Q: What does r2SCAN+rVV10 give for U2O2Cl5 (Cmmm)?
A: The crystal density is 4.75 g/cm³, the decomposition energy ΔE_d (compound minus competing phases) is 18 meV/atom, the energy of cohesion is 5.28 eV/atom and the DOS at E_F is 0.67 per eV per atom.

Q: What does DFT-r2SCAN give for CuVS3 (Pnma)?
A: The crystal density is 3.88 g/cm³, the decomposition energy ΔE_d (compound minus competing phases) is 81 meV/atom and the energy of cohesion is 4.21 eV/atom.

Task: estimate the DFT (LDA) result for lead titanium oxide (Pm3̄m, No. 221).
Answer: crystal density 8.59 g/cm³
As measured, PbTiO3 (P4mm) has a density of 7.9 g/cm³ (single crystal).

Task: estimate the r2SCAN+rVV10 result for silver tetrathiophosphate (Pmn2₁, No. 31).
Answer: crystal density 4.80 g/cm³, decomposition energy ΔE_d (compound minus competing phases) -16 meV/atom and energy of cohesion 3.42 eV/atom